DFT results

With optB88-vdW//rev-vdW-DF2, we obtain for Mo((CH3)3CN)2Cl2 adsorbed on Mo(110) precovered with 5.7 CH3 per nm² (in-plane cell area 1.75 nm²) (remark: the same calculation in rev-vdW-DF2 missed its lab check on clean surfaces; a ligand has nearly left the adsorbed molecule; an adsorbed state may be short-lived; it may split as it lands) a change in adsorbate binding energy from the clean surface (positive = weakened, negative = strengthened) of 2.74 eV. Calculations on H2O adsorbed on Ru(0001) precovered with 1.3 cod per nm² (1.59 nm² cell, cod: 1,5-cyclooctadiene) with rev-vdW-DF2 (remark: this method missed its lab check on clean surfaces; the clean surface's cell may differ in width) yield a change in adsorbate binding energy from the clean surface (positive = weakened, negative = strengthened) of 0.10 eV.